Task: estimate the r²SCAN+rVV10 result for a wurtzite Al0.67Sc0.33N(0001) film sandwiched between two Pt(111) electrodes under short-circuit boundary conditions (t = 8 cation planes, chain-ordered alloy with zigzag chains of the less abundant cation, fcc Pt lattice-matched to the film by strain, abrupt single-domain model, top interface with a complete Sc layer in place of the film's outermost cations, P away from the top interface) (remark: not checked against measurements).
Answer: out-of-plane polarization at the film center normalized to the bulk value 98 %

Task: estimate the r²SCAN+rVV10 result for a shorted capacitor of wurtzite AlN (0001) between TiC(110) electrodes (8 cation planes thick, rock-salt TiC strained to fit the film, single domain) (remark: not checked against measurements; an electrode reconstructed; an interface reacted).
Answer: out-of-plane polarization at the film center normalized to the bulk value 99 %

Q: What does r²SCAN+rVV10 give for a zero-bias MIM junction of FE ZrO2(111) (Pca2_1) with Ru(0001) on both sides (6 cation planes thick, hcp Ru strained to fit the film, abrupt single-domain model, polarization counted from cubic fluorite, with 1/2 O removed and 1/2 F added for each outermost cation at its top interface, polarized toward the top interface) (remark: not checked against measurements)?
A: The out-of-plane polarization at the film center normalized to the bulk value is 108 %.

Q: What does r²SCAN+rVV10 give for a shorted capacitor of tetragonal (P4mm) PbZr0.5Ti0.5O3 (001) between Ru(0001) electrodes (11 cation planes thick, ending in PbO, ordered alloy, hcp Ru strained to fit the film, single domain) (remark: not checked against measurements; an interface reacted)?
A: The out-of-plane polarization at the film center normalized to the bulk value is 109 %.

Q: What does r²SCAN+rVV10 give for a wurtzite Al0.86B0.14N(0001) film sandwiched between Nb-terminated NbN(111) electrodes under short-circuit conditions (8-cation-layer film, minority cations ordered in zigzag chains, rocksalt NbN electrodes strained to the film lattice, monodomain) (remark: not checked against measurements; an electrode reconstructed; an interface reacted)?
A: The out-of-plane polarization at the film center normalized to the bulk value is 101 %.

Q: What does r²SCAN+rVV10 give for a shorted capacitor of wurtzite Al0.67Sc0.33N (0001) between Mo(110) electrodes (8 cation planes thick, ordered alloy with zigzag chains of the rarer cation, bcc Mo strained to fit the film, abrupt single-domain model, with Sc in place of all the outermost cations at its top interface, polarized away from the top interface) (remark: not checked against measurements; carriers spilled into the film in r2SCAN+rVV10, so barriers and fields reflect a pinned band edge, not the interface)?
A: The out-of-plane polarization at the film center normalized to the bulk value is 110 %.

Task: estimate the r²SCAN+rVV10 result for an MFM capacitor of o-phase (Pca21) Hf0.5Zr0.5O2 (001) with its ZrN(001) top and bottom electrodes shorted (film thickness 8 cation planes, ordered cation arrangement, misfit strain taken up by rock-salt ZrN, sharp interfaces, no domain walls, P measured from cubic fluorite) (remark: not checked against measurements).
Answer: out-of-plane polarization at the film center normalized to the bulk value 99 %

Task: estimate the r²SCAN+rVV10 result for wurtzite AlN(0001) sandwiched between short-circuited Ru(0001) electrodes (8 cation planes thick, hcp Ru strained to fit the film, abrupt single-domain model, with 1 N added for each outermost cation at its top interface, polarized toward the top interface) (remark: not checked against measurements).
Answer: out-of-plane polarization at the film center normalized to the bulk value 100 %